DFT results

In$_{2}$SrBa$_{2}$As$_{4}$ (010) [C2/m] (film 8.7 angstroms in thickness) was studied in DFT (PBEsol), where its work function equals 3.14 eV. Al$_{3}$Rh$_{2}$Mn (101) [P4/mmm] (film 11.2 angstroms in thickness) was studied in HSEsol (remark: doubtful), where its work function equals 3.98 eV. CuYBC (100) [P4/nmm] (film 8.9 angstroms in thickness) was studied in DFT-LDA, where its work function equals 3.93 eV. Within DFT (PBEsol), PtMg$_{4}$Si$_{2}$ (11-20) [R-3m] (film 4.4 angstroms in thickness) is found to have a work function of 3.66 eV. Within HISS, Pd$_{5}$Pt$_{2}$Fe$_{2}$ (010) [C2/m] (film 7.6 angstroms in thickness) (remark: doubtful: the cells may be in different spin or electronic states, so their differences needn't come from the stated change) is found to have a work function of 4.94 eV. The (010) surface of Sr2CaGa2Ge2 [Immm] (6.9 Å film) was studied in HSE06 hybrid DFT, where its work function equals 3.37 eV. FeTaTi$_{2}$ (110) [P4/mmm] (film 10.5 angstroms in thickness) was studied in HSE06 hybrid DFT, where its work function equals 4.42 eV. Within HSE06 hybrid DFT, the (110) surface of rock-salt ScSe [Fm-3m] (15.3 Å film) is found to have a work function of 3.06 eV.